Simulation summary

r2SCAN predicts that CuLaSr (Pmma) has a quadrupole coupling size (La) of 42.1 MHz, a highest NQR line (La) of 8.58 MHz, a field gradient Vzz (Cu) of 5.09 ×10²¹ V/m², a field gradient's asymmetry (Cu) of 0.30, a quadrupole coupling size (Cu) of 27.1 MHz and a highest NQR line (Cu) of 13.7 MHz.